Task: estimate the HSE06@PBE result for InGaAl6N8 [Pm] (+2.4% uniaxial strain along [010]).
Answer: calculated lowest direct bandgap 3.852 eV

Q: What does PBE0@PBE give for phenacite-type Ge3N4?
A: The calculated lowest direct bandgap is 4.051 eV.